[revPBE] orthorhombic W3TaGeSi7 in Imm2 (remark: doubtful: it includes the strain energy of another functional's geometry): formation energy per atom = -0.26 eV atom⁻¹
[PBE+D3(BJ)] orthorhombic cadmium indium selenide (CdIn2Se4) in Aem2 (remark: doubtful: it includes the strain energy of another functional's geometry): formation energy per atom = -0.52 eV atom⁻¹